DFT results

Formula & Case & Theory & Remark & Lowest-energy removal cost among the sites examined, any ligands taken off the surface [eV] \\
\hline
Si(111)-H surface with 6.9 nm⁻² of additional adsorbed H on top of one H per top Si atom & removal of one surface atom as SiH2(g), 1.15 nm² surface cell & RPBE//r²SCAN+rVV10 & not checked against measurements; a rebuilt layer, which a real surface needn't reach; an upper bound & 1.76 \\
initially bare Al(100), after adsorbing 3.1 H per nm² & removal of one surface atom as AlH3(g), 1.27 nm² cell & rev-vdW-DF2//r²SCAN+rVV10 & not checked against measurements; an upper bound & 1.67 \\
I-adsorbed Cu(100) (θ = 3.9 I/nm², initially adsorbate-free surface) & removal of one surface atom as Cu(g), 1.01 nm² surface cell & r²SCAN+rVV10 & not checked against measurements; an upper bound & 4.65 \\
Si0.5Ge0.5(100)-(2×1), with one Cl on each dimer atom, after adsorbing 3.3 O per nm² & removal of one surface atom as SiO(g), 1.23 nm² cell & rev-vdW-DF2//r²SCAN+rVV10 & not checked against measurements; a rebuilt layer, which a real surface needn't reach; an upper bound; one random arrangement of the alloy & 3.72 \\